## CaPd4Zn8 (I4/mmm)
r2SCAN results
color coordinate L*: 85
redness (a*): 0.00
CIELAB yellow-blue coordinate b*: 9
CIELAB chroma C*: 9

## CaInPd2 (P6_3/mmc)
r2SCAN results
color coordinate L*: 77
redness (a*): 3
CIELAB yellow-blue coordinate b*: 4
CIELAB chroma C*: 5